DFT results

SiGe11 (C222); DFT (r2SCAN); D_calc 5.071 g cm⁻³; mean nearest-neighbor separation 2.436 angstrom; unit-cell parameter a 5.652 angstrom; b 16.95 angstrom; lattice constant c 5.652 angstrom; mean bond length between the Si site and its 4 nearest neighbours 2.412 angstrom